Formula, Space group, Theory, Valence spin splitting [meV], Valence spin splitting coefficient α [eV Å], Conduction spin splitting [meV], Conduction spin splitting coefficient α [eV Å]
Cd(NH₃)₂F₂, No. 12, r2SCAN with spin–orbit coupling, 0.00, 0.00, 0.00, 0.00
Sr2B2O5, Immm, r2SCAN with spin–orbit coupling, 0.00, 0.00, 0.00, 0.00
Cs₂OSeCl₄, No. 63, r2SCAN with spin–orbit coupling, 0.00, 0.00, 0.00, 0.00
C₈H₃₄Al₂N₆O₁₆P₄, No. 2, r2SCAN with spin–orbit coupling, 0.00, 0.00, 0.00, 0.00